{"compound": "FeAu3", "space_group": "P4/mmm", "method": "r²SCAN", "volume [Å³/atom]": 16.6}
{"compound": "Cs2Cd2W3O12", "space_group": "P3", "method": "r²SCAN", "magnetic moment [μB/atom]": 0.00}